gaseous SiF2(NH2)⁻, singlet, anion of: amidodifluorosilicon by ωB97X-D3(BJ) -> Hirshfeld charge q(Si) -0.09 e, minimum Hirshfeld atomic charge q(F) -0.32 e, maximum Hirshfeld partial charge among the F atoms -0.31 e, Hirshfeld charge of the amido ligand -0.28 e